Simulation summary

crystal; symmetry; system; theory; remark; result
GaBiTe2; R-3m, #166; -; PET-MAD-S 1.6 (machine-learned potential); -; wavenumber of the lowest-lying optical phonon at the Brillouin zone centre (negative if imaginary) 52.73 1/cm
rhombohedral BiAlO3; R3c, #161; Te_Al, substitution level 1/8; AM05; doubtful: it includes the strain energy of another functional's geometry; ΔE_sub 8.91 eV
β-RbCrCl3; C2/m; (100) surface, 18.0 Å film; SOGGA; not the ground state; electron affinity χ 3.14 eV
SrIrZn2; P63/mmc, #194; (10-10) surface, 3.7 Å thin film; PBEsol; -; surface formation energy 1.14 J/m^2
ZrTa2Ir9; P4/mmm, #123; v_Ta^{0}, 24-atom cell, chemical potentials of the pure elements; BEEF-vdW; -; formation enthalpy 5.33 eV
Ru2Co; P-6m2, #187; (11-20) surface, 5.3 Å thin film; r2SCAN; doubtful; "average nearest-neighbor distance 2.484 Å; slab thickness between the outermost nuclei 3.948 Å; shortest interatomic distance d_min 2.432 Å"
Sr2ScO3F; P4/nmm, #129; -; SOGGA; -; electron band mass 0.44 m_e
InGa4Al3As8; Pm, #6; Fe_Ga (site 4 of 4), substitution level 1/16; HSE06; -; "computed widest band gap in the vicinity of the Fermi level 1.082 eV; computed highest occupied to lowest unoccupied eigenvalue gap 1.082 eV; total spin magnetic moment of the cell 5 μB; largest atomic spin magnetic moment 3.811 μB"